Calculated properties

DFT-PBE predicts that As4MgMn3Na4 (P-42m, tetragonal) has a total magnetic moment per atom of 0.00 μ_B/atom.